Calculated properties

Cs3Ag2Cl2Br3 (I4/mmm) / GGA-PBEsol (remark: without LO-TO splitting) / highest Γ-point phonon frequency 196 cm^-1
SrPt2As2 (I4/mmm) / LDA / density of states within about 0.2 eV of the Fermi energy 0.431 states/eV per atom